Calculated properties

Formula  Symmetry  Case  Theory  Remark  m_loc (solute) [μ_B]  ΔM_tot (defective minus pristine cell) [μ_B]
3C-Ag  -  W at a substitutional site (W(Ag))  PBEsol  -  1.0  1.5
theta-TaN  P-6m2  O on N's site next to a vacancy of N, in the lowest form on its migration path  r2SCAN  a doubtful electronic state; not checked against measurements  0.0  1.4
bcc Fe  Im-3m  Ag on Fe's site  PBEsol  -  0.1  -2.7
fcc Co  -  Si at a substitutional site (Si(Co))  RPBE  -  -0.1  -3.2